LaRu2GeAs in #107 by HSE06 => energy of formation -0.95 eV per atom
Hf2PtH2 in #139 by SevenNet-0 (machine-learned potential) => elastic constant C11 174.6 GPa, elastic constant C12 150.4 GPa, elastic constant C13 156.8 GPa, elastic constant C33 233.8 GPa, elastic constant C44 -15.87 GPa
Ta3FeRh2 in #123 by PBEsol => bulk modulus 258 GPa
LiSeSbS in #6 by PBEsol => mean distance from the Sb site to its first shell of neighbours 2.385 Å
Ta2Nb2S7Se in #156 by r2SCAN+rVV10 => volume 19.8 Å³ per atom
Sn2O in P-3m1 by MS-B86bl => energy of formation -0.38 eV per atom
Ir2CuZn3 in #65 by r2SCAN => density 13.45 g/cm³, mean distance to the nearest neighbour 2.553 Å, lattice constant a 4.125 Å, lattice constant b 12.45 Å, lattice constant c 3.097 Å, mean distance from the Cu site to its 14 nearest neighbours 2.743 Å
MnPdNi2 in #123 by PET-OMat-S (machine-learned potential) => elastic constant C44 115.1 GPa, Poisson's ratio (Hill average) 0.286, longitudinal speed of sound in a polycrystal 5.349 km/s, transverse speed of sound in a polycrystal 2.930 km/s, elastic Debye temperature 418.4 K